Calculated properties

Formula & Space group & Theory & Result \\
\hline
Mg$_2$O$_{12}$S$_3$Tl$_2$ langbeinite & - & HSE06 & optical permittivity ε$_{opt}$ 2.79; lowest zone-centre optical mode frequency 35 cm⁻¹; top of the phonon spectrum at Γ with the LO–TO correction applied 1251 cm⁻¹ \\
Li18ZnNi3Mn4(CO3)8F18 & P-1 & r2SCAN & C$_V$ per unit volume at 298 K (r²SCAN, harmonic) 3.25 MJ/(m³·K) \\